{"formula": "bare Ir(111)", "case": "band of the antisymmetric Si-C stretch of CH3 bonded to Si (mixed with the rock of CH3 bonded to Si; 2 modes per cell) at the reacting site after the step SiHMe3 → SiMe3* + H*, 1.0 nm² cell", "xc": "r2SCAN+rVV10", "remark": "such values missed their lab check in r2SCAN+rVV10; the product may have lower forms", "ω_harm (intensity-weighted mean) [1/cm]": 669, "harmonic vibrational frequency upon H-to-D isotopic substitution [1/cm]": 527}
{"formula": "bare Al(111)", "case": "band of the antisymmetric Si-C stretch of CH3 bonded to Si (mixed with the rock of CH3 bonded to Si; 2 modes per cell) at the reacting site after the step SiMe3(NMe2) → SiMe3* + NMe2*, 1.1 nm² cell", "xc": "PBEsol", "remark": "such values missed their lab check in r2SCAN+rVV10; the product may have lower forms", "ω_harm (intensity-weighted mean) [1/cm]": 656}
{"formula": "tetragonal tin monoxide", "case": "N_O–Hᵢ complex, charge 0, C1 but nearly Cs symmetry, local vibrational mode: the 3rd highest of 4, a bend or wag of H across its bond to N", "xc": "PBEsol at r2SCAN's lattice", "wave number within the harmonic approximation [1/cm]": 617}
{"formula": "CuAu-I ordered InGaAs₂", "sg": "P4̄m2", "case": "C_As–Sn_In complex, In and Ga in alternate (001) planes (the real alloy is mostly random), charge 0, Cs symmetry, local vibrational mode: the 3rd highest of 3, mainly a stretch of In-C", "xc": "HSE06 at r2SCAN's lattice", "ω_harm (64-site cell, 1 k-point) [1/cm]": 497}
{"formula": "a-InGaZnO₄ terminated by OH at an areal density of 6.9 nm⁻²", "case": "band of the rock of CH3 bonded to C (mixed with the rock of CH2 bonded to C and O; the highest in wavenumber of 3 such; 3 modes per cell) at the reacting site after the step O-H* + Si(OEt)4 → O-Si(OEt)3* + EtOH, A_cell = 1.2 nm²", "xc": "PBEsol", "remark": "such values missed their lab check in r2SCAN+rVV10; one small patch, and a learned potential made the glass; the product may have lower forms", "ω_harm (intensity-weighted mean) [1/cm]": 1138}
{"formula": "a-SiO₂ terminated by OH at an areal density of 4.1 nm⁻²", "case": "band of the bend of OH bonded to Hf and Si (mixed with the Si-O stretch of O bonded to Hf and Si; the higher in wavenumber of 2 such; one mode per cell) at the reacting site after the step (O)2HfCl2* + H2O → (O)2HfCl(OH)* + HCl (earlier: HfCl4 binds at O-H and loses Cl as HCl, then the grafted group loses Cl as HCl to another O-H), A_cell = 1.5 nm²", "xc": "rev-vdW-DF2", "remark": "such values missed their lab check in r2SCAN+rVV10; one small patch, and a learned potential made the glass; the product may have lower forms", "wave number (harmonic) [1/cm]": 983}
{"formula": "β-Si₃N₄(0001) with NH₂ and NH coverages of 6.0 and 6.0 nm⁻²", "case": "band of the symmetric N-H stretch of hydrogen-bonded NH2 bonded to Hf and Si (one mode per cell) at the reacting site before the step N-HfCl3* + N2H4 → N-HfCl2(NHNH2)* + HCl (earlier: HfCl4 binds at N-H and loses Cl as HCl), A_cell = 1.5 nm²", "xc": "PBEsol", "remark": "such values missed their lab check in r2SCAN+rVV10", "wave number (harmonic) [1/cm]": 3244}
{"formula": "Ge(100)-(2×1), with one H on each dimer atom", "case": "band of the symmetric N-C stretch of CH3 bonded to N (one mode per cell) at the reacting site after the step Ge-H* + SiMe3(NMe2) → Ge-NMe2* + SiHMe3, 1.3 nm² cell", "xc": "PBEsol", "remark": "the product may have lower forms", "wave number (harmonic) [1/cm]": 949}
{"formula": "Rh(111) (clean)", "case": "gain peak (mostly the umbrella of CH3 bonded to two Rh) in the infrared difference spectrum (after less before, reacting groups only, field normal to the surface, 20 cm-1 line width) of the step OMe* → O* + CH3* (earlier: OMe is adsorbed alone), A_cell = 1.0 nm²", "xc": "r2SCAN+rVV10", "remark": "such values missed their lab check in r2SCAN+rVV10; the product may have lower forms", "wave number (harmonic) [1/cm]": 1271}
{"formula": "Ru(0001) (clean)", "case": "band of the skeletal bend at CH2 bonded to C and two Ru (mixed with the symmetric Ru-C stretch of CH2 bonded to C and two Ru; one mode per cell) at the reacting site after the step Et* → CH2=CH2* + H* (earlier: Et is adsorbed alone), A_cell = 1.0 nm²", "xc": "PBEsol", "remark": "such values missed their lab check in r2SCAN+rVV10; the product may have lower forms", "wave number (harmonic) [1/cm]": 475}
{"formula": "surface-hydroxylated α-Al₂O₃(0001) with bridge-bonded OH at an areal density of 15.3 nm⁻²", "case": "band of the O-H stretch of hydrogen-bonded OH bonded to two Al (the lower in wavenumber of 2 such; one mode per cell) at the reacting site after the step O-H* + MoOCl4 → O-MoOCl3* + HCl, A_cell = 1.4 nm²", "xc": "rev-vdW-DF2", "remark": "such values missed their lab check in r2SCAN+rVV10; the product may have lower forms", "wave number (harmonic) [1/cm]": 3440}
{"formula": "fluorite calcium fluoride", "case": "O_F–O_F complex, charge 0, D2h symmetry, local vibrational mode: the 3rd highest of 3", "xc": "PBEsol at r2SCAN's lattice", "remark": "may lie within the host's longitudinal optical band", "wave number within the harmonic approximation [1/cm]": 437}
{"formula": "β-Ga2O3", "sg": "C2/m", "case": "C on O's site next to Li on Ga's site, charge +2, at a 6-fold site of Ga, 3-fold site of O and a 4-fold site of O, C1 symmetry, local vibrational mode: the 2nd highest of 3, mainly a stretch of O-C", "xc": "HSE06 at r2SCAN's lattice", "remark": "its lab check passed, but had no case like this; the structure may be metastable in r2SCAN", "wave number within the harmonic approximation [1/cm]": 1343}
{"formula": "HZO (HfZrO₄)", "sg": "Pc", "case": "N_O–W_Hf complex, polar orthorhombic phase, Hf and Zr in alternate (001) planes, charge +3, at a 3-fold site of O, C1 symmetry, local vibrational mode: the 2nd highest of 2", "xc": "RPBE at r2SCAN's lattice", "remark": "its lab check passed, but had no case like this; the structure may be metastable in r2SCAN; may lie within the host's longitudinal optical band", "wave number within the harmonic approximation [1/cm]": 809}
{"formula": "Cu(100) (clean)", "case": "gain peak (mostly the umbrella of CH3 bonded to Si) in the infrared difference spectrum (after less before, reacting groups only, field normal to the surface, 20 cm-1 line width) of the step SiMe3(NMe2) → SiMe3* + NMe2*, A_cell = 1.0 nm²", "xc": "r2SCAN+rVV10", "remark": "such values missed their lab check in r2SCAN+rVV10; the product may have lower forms", "wave number (harmonic) [1/cm]": 1254}
{"formula": "2H-tungsten disulfide", "case": "V_W–Hᵢ complex, 2H polytype, at the measured lattice, charge -1, Cs symmetry, local vibrational mode: the highest of 3, mainly a stretch of S-H", "xc": "RPBE", "remark": "the ground state's spin is unsure", "wave number within the harmonic approximation [1/cm]": 2495}
{"formula": "zinc oxide (ZnO)", "case": "N_O–V_Zn complex, charge +1, C1 symmetry, local vibrational mode: the 3rd highest of 3, in a phonon gap", "xc": "PBEsol at r2SCAN's lattice", "remark": "its lab check passed, but had no case like this; the defect's name may not fit its relaxed structure", "wave number within the harmonic approximation [1/cm]": 320}
{"formula": "hydroxylated m-HfO₂(1̄11) with 2.3 terminal and 2.3 bridging OH groups per nm²", "case": "band of the bend of CH bonded to two C and Hf (mixed with the C-C stretch of CH bonded to two C and Hf; the highest in wavenumber of 6 such; 4 modes per cell) at the reacting site after the step O-H* + HfCp2Cl2 → O-Hf(C5H5)2Cl* + HCl, A_cell = 1.3 nm²", "xc": "rev-vdW-DF2", "remark": "such values missed their lab check in r2SCAN+rVV10; the product may have lower forms", "ω_harm (intensity-weighted mean) [1/cm]": 1433}
{"formula": "hydroxylated bixbyite Y₂O₃(111) slab carrying 3.1 bridge-bonded OH per nm²", "case": "band of the symmetric C-H stretch of CH3 bonded to Si (3 modes per cell) at the reacting site after the step O-H* + SiMe3(NMe2) → O-SiMe3* + HNMe2, A_cell = 1.9 nm²", "xc": "PBEsol", "remark": "such values missed their lab check in r2SCAN+rVV10; the product may have lower forms", "ω_harm (intensity-weighted mean) [1/cm]": 2897}
{"formula": "gallium arsenide (GaAs)", "case": "Be_Ga–Ga_As complex, charge -1, C3v symmetry, local vibrational mode: the highest of 2, 2-fold degenerate", "xc": "RPBE at r2SCAN's lattice", "ω_harm (64-site cell, 1 k-point) [1/cm]": 561}
{"formula": "H-terminated diamond(111) (one H per surface C atom)", "case": "band of the rock of CH3 bonded to N (mixed with the antisymmetric N-C stretch of CH3 bonded to N; the 3rd highest in wavenumber of 4 such; 6 modes per cell) at the reacting site after the step C-H* + Hf(NMe2)4 → C-Hf(NMe2)3* + HNMe2, A_cell = 0.9 nm²", "xc": "PBEsol", "remark": "the product may have lower forms", "ω_harm (intensity-weighted mean) [1/cm]": 1037}
{"formula": "wurtzite GaN", "sg": "P63mc", "case": "B on Ga's site next to a vacancy of N, charge +3, Cs symmetry, local vibrational mode: the 9th highest of 9, in a phonon gap", "xc": "r2SCAN", "remark": "its lab check passed, but had no case like this", "wave number within the harmonic approximation [1/cm]": 409, "harmonic vibrational frequency with the defect's ¹¹B replaced by ¹⁰B [1/cm]": 413}
{"formula": "zircon (ZrSiO₄)", "case": "P_Si–V_Si complex, charge -3, Cs symmetry, local vibrational mode: the only one", "xc": "PBEsol at r2SCAN's lattice", "remark": "its lab check passed, but had no case like this; may lie within the host's longitudinal optical band", "wave number within the harmonic approximation [1/cm]": 1114}
{"formula": "zinc-blende InP", "sg": "F-43m", "case": "O on P's site next to P on In's site, charge +1, C3v symmetry, local vibrational mode: the 2nd highest of 7 found about its light atoms, 2-fold degenerate", "xc": "PBEsol at r2SCAN's lattice", "remark": "further local modes may be missing", "ω_harm (64-site cell, 1 k-point) [1/cm]": 376}